DFT results

Formula	Space group	Functional	Atomic volume [Å³/atom]
Hf3TiCN3	P4mm	r2SCAN meta-GGA	11.4